bare Si(100), with buckled dimers (p(2×2)), etch step NF3(g) → F (on 1 Si) + NF2 (on 1 Si) (NF3 breaking its N-F bond), 1.18 nm² cell by r2SCAN+rVV10 -> zero-point correction to the activation barrier from the adsorbed state -0.04 eV, ZPE correction to the transition-state energy (vs. separated reactants) -0.01 eV, ZPVE correction to the adsorption energy before reaction 0.03 eV, difference in zero-point vibrational energy between the product and the separated reactants 0.01 eV
α-cristobalite SiO2(101) slab terminated by 4.9 single Si–OH groups per nm² of surface, etch step (*O)2SiF2 + PF5(g) → (*O)SiF3 + *OPF4 (PF5 breaking the Si-O back bond; once the site has reacted with 1 HF), periodic slab with a lateral area of 1.63 nm² by r2SCAN+rVV10 -> ZPE correction to the activation energy from the adsorbed state 0.02 eV, zero-point energy correction to the TS energy with respect to the isolated reactants 0.03 eV, change in zero-point energy upon adsorption, before reaction 0.01 eV, zero-point energy difference, product minus isolated reactants 0.03 eV
hydroxylated m-HfO2(-111) (2.3 terminal OH nm⁻², 2.3 bridging OH nm⁻²), reaction O-H* + O-Hf(C5H5)(NMe2)2* → (O)2Hf(C5H5)(NMe2)* + HNMe2 (later ligand exchange; following O-H* + HfCp(NMe2)3 → O-Hf(C5H5)(NMe2)2* + HNMe2; the grafted Hf is bonded to two O of the surface), 1.31 nm² slab cell by r2SCAN+rVV10 -> ZPE correction to Ea -0.14 eV, change in zero-point energy on reaction to the separated products -0.06 eV
otherwise H-terminated Si0.5Ge0.5(001)-(2×1), coherently strained to Si (−2.0% strain), reaction SiH2Cl2(g) → SiH2Cl* + Cl* (dissociative adsorption) at the two atoms of one dimer (bare Ge and bare Ge), 2.36 nm² slab cell by r2SCAN+rVV10 (remark: one random arrangement of the alloy) -> zero-point energy correction to the activation energy from the adsorbed state -0.02 eV, ZPE correction to the transition state energy, referenced to the separated reactants -0.01 eV, change in zero-point energy on adsorption, before reaction 0.01 eV, zero-point vibrational contribution to the energy of reaction, with the separated reactants as the zero of energy and the product as the final state 0.01 eV
otherwise unpassivated Ge(001)-(2×1), reaction Cl* + H* → HCl(g) (recombinative desorption) at neighbouring atoms of two dimers in one row (Ge-Cl and Ge-H), 2.56 nm² slab cell by r2SCAN+rVV10 -> ZPE correction to Ea -0.07 eV, change in zero-point energy on reaction to the separated products -0.06 eV
H-passivated GaN(0001), except at the reaction site, reaction CH3* + H* → CH4(g) (recombinative desorption) at two neighbouring top atoms (Al-CH3 and Ga-H), H adatoms at 0.75 per surface atom, 1.05 nm² cell by r2SCAN+rVV10 -> ZPE correction to Ea -0.07 eV, change in zero-point energy on reaction to the separated products 0.02 eV
amorphous Si3N4 with surface concentrations [F] = 4.3 nm⁻² and [NH] = 4.3 nm⁻², etch step (*N)3SiF + CHF3(g) → (*N)2SiF2 + *N(CHF2) (CHF3 breaking the Si-N back bond), fourfold-coordinated Si, initially 1.58 Å from F and 1.73/1.77/1.80 Å from its N neighbors, 1.73 Å bond dissociates, 1.16 nm² simulation cell by r2SCAN+rVV10 (remark: one patch of a glass that a learned potential made; one site of one small amorphous model; the surface is metastable, as it has a lower form) -> ZPE correction to the activation energy from the adsorbed state -0.07 eV, zero-point energy correction to the TS energy with respect to the isolated reactants -0.06 eV, change in zero-point energy upon adsorption, before reaction 0.01 eV
(110) face of molybdenum with 0.5 monolayer of atomic oxygen in a (2×1) superstructure on threefold-coordinated hollow sites, reaction MeOH → OMe* + H* (dissociative adsorption), 1.12 nm² slab cell by r2SCAN+rVV10 -> zero-point energy correction to the activation energy from the adsorbed state -0.13 eV, ZPE correction to the transition state energy, referenced to the separated reactants -0.07 eV, change in zero-point energy on adsorption, before reaction 0.07 eV, zero-point vibrational contribution to the energy of reaction, with the separated reactants as the zero of energy and the product as the final state 0.04 eV
otherwise H-terminated Si(001)-(2×1), reaction SiH2Cl2(g) → SiH2Cl* + Cl* (dissociative adsorption; SiH2Cl goes to the Si atom and Cl to the Sb atom) at the two atoms of one dimer (bare Si and bare Sb), 2.36 nm² slab cell by r2SCAN+rVV10 (remark: other bonds change too; the surface rearranged as it relaxed) -> ΔE_ZPE for the forward barrier, measured from the beginning of the path -0.05 eV, ZPE correction to the transition state energy, referenced to the separated reactants -0.04 eV, zero-point vibrational contribution to the energy of reaction, with the separated reactants as the zero of energy and the product as the final state -0.01 eV
H-covered 4H-SiC(0001) with bilayer steps, reaction SiH2(g) + H* → SiH3* (insertion in a surface bond) at a surface C atom at a step's edge, 2.62 nm² cell by r2SCAN+rVV10 -> zero-point energy correction to the activation energy from the adsorbed state -0.03 eV
hydroxylated wurtzite ZnO(0001) surface with a bridging OH density of 5.6 nm⁻², reaction O-H* + ZnEt2 → O-ZnEt* + C2H6 (first ligand exchange), 1.08 nm² slab cell by r2SCAN+rVV10 (remark: the polar slab has an unscreened field) -> zero-point correction to the activation barrier (from an intermediate) -0.12 eV, ZPE correction to the transition state energy, referenced to the separated reactants -0.09 eV, change in zero-point energy on adsorption, before reaction -0.01 eV
SnF4(001) surface, ligand transfer F* + SiHCl(CH3)2 → Cl* + SiHF(CH3)2, which hands Cl to a top Sn atom (originally bonded to 6 F), lateral cell area of 1.65 nm² by r2SCAN+rVV10 -> zero-point correction to the activation barrier from the adsorbed state -0.01 eV, ZPE correction to the transition-state energy (vs. separated reactants) 0.03 eV, ZPVE correction to the adsorption energy before reaction 0.05 eV, difference in zero-point vibrational energy between the separated products and the separated reactants 0.00 eV
AlN(10-10) passivated with NH2 on Al and H on N, one on each top-layer atom, reaction N-H* + N-AlCl2* → (N)2AlCl* + HCl (later ligand exchange; following N-H* + AlCl3 → N-AlCl2* + HCl; the grafted Al is bonded to one N and two NH2 of the surface), 0.93 nm² slab cell by r2SCAN+rVV10 (remark: other bonds change too; the saddle may be that of another motion) -> ZPE correction to Ea -0.03 eV